Computed values

compound & space group & case & method & result \\
\hline
TaW3 & R-3m & - & revPBE & density of states within about 0.4 eV of the Fermi level 0.399 states/eV per atom \\
PtPdTe2Se2 & P2/m & superlattice with 1/1 periodicity & DFT-PBE & density of states within about 0.4 eV of the Fermi level 0.403 states/eV per atom \\
VTaO4 & I-4m2 & - & DFT-r2SCAN & density of states within about 0.4 eV of the Fermi level 0.228 states/eV per atom; spin polarisation near the Fermi level 89.09 %; largest spin moment on one atom 1.870 μB \\
Ba2CuO2Te & P4/mmm & - & WC & density of states within about 0.4 eV of the Fermi level 0.315 states/eV per atom \\
SrCaN & P2/m & superlattice with 1/1 periodicity & optB88-vdW & density of states within about 0.4 eV of the Fermi level 0.330 states/eV per atom \\
RuIrCo & P3m1 & - & PW91 & density of states within about 0.4 eV of the Fermi level 1.208 states/eV per atom; spin polarisation near the Fermi level -7.61 %; largest spin moment on one atom 1.218 μB \\
FeNiSeTe & P-6m2 & superlattice with 2/2 periodicity & RPBE & density of states within about 0.4 eV of the Fermi level 0.988 states/eV per atom; spin polarisation near the Fermi level -34.81 %; largest spin moment on one atom 2.340 μB \\
ordered Zr0.5Ti0.5 & P-6m2 & superlattice with 3/3 periodicity & SCAN & density of states within about 0.4 eV of the Fermi level 1.048 states/eV per atom \\